Compound, Theory, Result
"orthorhombic FeAs2(010)/cubic Si(111), lattice match 4", r²SCAN+rVV10, shortest nearest-neighbour distance across the interface 2.38 Å
hexagonal Ti2InN(0001)/trigonal La2O3(0001), r²SCAN+rVV10, shortest nearest-neighbour distance across the interface 2.09 Å; interfacial dipole 2.97 eV
cubic HfRu(100)/tetragonal PtS(101), r²SCAN+rVV10, shortest nearest-neighbour distance across the interface 2.46 Å; interfacial dipole -0.695 eV
cubic Au(110)/cubic CuI(110), r²SCAN+rVV10, shortest nearest-neighbour distance across the interface 2.54 Å; interfacial dipole 0.0289 eV
Fm-3m Pd(100) on I4/mmm Cs2HgO2(001), r²SCAN+rVV10, shortest nearest-neighbour distance across the interface 3.30 Å; interfacial dipole 2.44 eV
cubic Ag(111)/monoclinic YTaO4(010), r²SCAN+rVV10, shortest nearest-neighbour distance across the interface 2.48 Å; interfacial dipole 0.509 eV
P4/mmm CoPt(100) on Fd-3m C(100), r²SCAN+rVV10, shortest nearest-neighbour distance across the interface 2.05 Å; interfacial dipole -0.676 eV
monoclinic Ta2Se3(10-1)/monoclinic HfO2(10-1), r²SCAN+rVV10, shortest nearest-neighbour distance across the interface 2.12 Å; interfacial dipole 0.173 eV
Pnma IrGe(001) on P-3m1 La2O3(01-11), r²SCAN+rVV10, shortest nearest-neighbour distance across the interface 1.90 Å; interfacial dipole 1.98 eV
Pm-3m ZrRu(100) on Pmn21 Cu2MgSiSe4(010), r²SCAN+rVV10, shortest nearest-neighbour distance across the interface 2.68 Å; interfacial dipole -0.398 eV
cubic Au(110)/rhombohedral RbHoS2(10-14), r²SCAN+rVV10, shortest nearest-neighbour distance across the interface 2.42 Å; interfacial dipole 1.98 eV
P6/mmm BaAg5(11-21) on I41/a CaWO4(001), r²SCAN+rVV10, shortest nearest-neighbour distance across the interface 2.65 Å; interfacial dipole -0.184 eV